SCAN0 run on BiSF (space group Pnma), neutral F interstitial, 24-atom cell finished: computed energy gap between occupied and unoccupied states = 2.347 eV, M_tot per cell = 1 μ_B, maximum local spin moment = 0.463 μ_B
DFT (LDA) run on Sn2Si5C6Ge (space group R3m), B_C defect (site 4 of 6), 1 in 18 finished: N(E) within ~0.4 eV of EF = 0.064 states/eV per atom
PET-OMat-S (machine-learned potential) run on HgRb2GeSe4 (space group I-4) (remark: without LO-TO splitting) finished: highest Γ-point phonon frequency = 251 cm⁻¹
DFT-HSE06 run on Cu4TeSeS2 (space group P1) (remark: doubtful: it includes the strain energy of another functional's geometry) finished: alloy formation enthalpy from the Cmc21 parent compounds Cu2TeS and Cu2SeS = 2.923 meV atom⁻¹
DFT-r2SCAN run on y-yttrium disilicate, Se_Si defect (site 2 of 2), 1 in 8 finished: ΔE_sub = 7.03 eV
DFT-HSE06 run on InGaZnO4 (space group R3m), Ca substituting for Zn, 1 in 4 finished: ΔE_sub = -2.47 eV
DFT-HSE06 run on Al6AuBa (space group P4/mmm), Ba_Al⁰ defect (5-fold site), 32-atom cell, from the pure elements (remark: doubtful: it includes the strain energy of another functional's geometry) finished: energy of formation = 1.76 eV
DFT-r2SCAN run on InCu4Tb (space group F-43m), Sc_Tb defect, 1 in 4 finished: N(E) within ~0.4 eV of EF = 0.273 states/eV per atom, spin polarization P close to the Fermi level = -35.27 %, M_tot per cell = 18.1 μ_B, maximum local spin moment = 5.853 μ_B
r2SCAN+D3(BJ) run on Pt3TeSe5 (space group R3), sheet, 2 layers finished: computed E_gap = 0.53 eV
DFT-HSE06 run on Au2Mg2Ca (space group I4/mmm), Li_Mg defect, 1 in 10 finished: N(E) within ~0.4 eV of EF = 0.356 states/eV per atom
DFT-HSE06 run on (100)-oriented AlCu2Ag surface (space group Pmmn), 4.3 Å film finished: computed E_gap = 0.00 eV
N12 run on Mo4STe7 (space group P1), V_Te⁰ defect (site 7 of 7), 24-atom cell, from the pure elements (remark: doubtful: it includes the strain energy of another functional's geometry) finished: energy of formation = 2.95 eV
DFT-PBEsol run on Fe2CaSiP (space group I4mm), Si_Fe⁰ defect, 25-atom cell finished: N(E) within ~0.4 eV of EF = 0.736 states/eV per atom
DFT-r2SCAN run on RhMoNbTa (space group F-43m), Rh_Nb⁰ defect, 32-atom cell finished: N(E) within ~0.4 eV of EF = 0.770 states/eV per atom
DFT-HSE06 run on (10-10)-oriented AuTi6As2 surface (space group P-62m), 18.2 Å film finished: N(E) within ~0.2 eV of EF = 0.655 states/eV per atom
DFT (LDA) run on Ba2Au2Sn (space group Immm) finished: N(E) within ~0.2 eV of EF = 0.321 states/eV per atom